θ-Al2O3 in C2/m, N_O-V_Al pair, charge +3, spin 1/2, on the Al site with 4 O at a mean 1.77 Å and the O site with 3 Al at a mean 1.83 Å, about Cs symmetry, nucleus: Al with 4 O at 1.74 to 1.89 Å, 2.86 Å from the atom with the most spin, mean of 2 alike
functional: PBEsol on HSE06 geometries
remark: the isotropic part lacks core polarization
²⁷Al isotropic hyperfine coupling constant: -1.47 MHz
²⁷Al dipolar hyperfine coupling b (A_∥ = a_iso + 2b): 0.87 MHz

AlN, Ga_Al-Y_Al pair, charge +1, spin 1/2, about C1 symmetry, nucleus: Al with 4 N at 1.85 to 1.95 Å, 1.95 Å from the atom with the most spin
functional: HSE06 hybrid DFT
remark: the isotropic part lacks core polarization
²⁷Al isotropic hyperfine coupling constant: -20.9 MHz
²⁷Al dipolar hyperfine coupling b (A_∥ = a_iso + 2b): 0.91 MHz